DFT results

Calculations on Au₃Sb₂ [P-3m1] with DFT-HSE06 yield a D(E) averaged from about 0.2 eV below to about 0.2 eV above E_F of 0.343 states/eV per atom.